Computed values

MS-PBEl predicts that NbAu2 (P6/mmm) has a heat of formation of -0.27 eV atom⁻¹.
HISS predicts that PtAu3 (C2/m) (remark: without LO-TO splitting) has a highest-frequency Γ mode without LO–TO splitting of 162 cm-1.
r²SCAN predicts that monoclinic Fr2Au6SeS3 (#8) has a mean atomic volume of 31.3 Å3/atom.
HSE gives rock-salt MgSe (Fm-3m) (+2.4% uniaxial strain along [001], other dimensions held) a theoretical band gap of 2.49 eV. In experiments on unstrained MgSe (zincblende, F-43m), the band gap is 4.0 eV.
MACE-MPA-0 (machine-learned potential) predicts that Y3Ir2Cu (P4/mmm) has a B_0 of 101 GPa.
DFT-LDA predicts that tetragonal MgZnS2 (#122) has a total-energy difference E − E_R3m of -10.28 meV atom⁻¹.
vdW-DF-cx predicts that trigonal WTaN2 (#156) has a mean atomic volume of 12.3 Å3/atom.
GGA-PBEsol predicts that Mg2ZnCdS4 (I-4) has a heat of formation of -1.06 eV atom⁻¹.
rVV10 gives Mg3Sc4Ti (P4/mmm) a density of states within about 0.2 eV of the Fermi energy of 1.174 states/eV per atom.
GGA-PBEsol gives Sc6Ag4AlIn (I4/mmm) (remark: without LO-TO splitting) a highest-frequency Γ mode without LO–TO splitting of 275 cm-1.
SevenNet-0 (machine-learned potential) gives NbTaC (P21/m) an isotropic shear modulus μ (Hill approximation) of 67.42 GPa, a VRH-averaged elastic modulus E of 184.5 GPa, a ν_H of 0.368, a longitudinal wave velocity of the polycrystalline aggregate of 5.386 km/s, an isotropic aggregate V_S of 2.459 km/s and a Debye temperature Θ_D from the average sound velocity of 340.8 K.
r²SCAN predicts that orthorhombic Co4ZrTaSi4 (#65) (biaxial ε_∥ = -1.6%, (001) plane) has a cell length a of 5.085 angstrom, a unit cell dimension b of 9.465 angstrom, a lattice parameter c of 5.218 angstrom, a calculated density of 8.203 g/cm3, a ⟨d_NN⟩ of 2.311 angstrom and a shortest center-to-vertex distance in the Ta coordination polyhedron of 2.785 angstrom.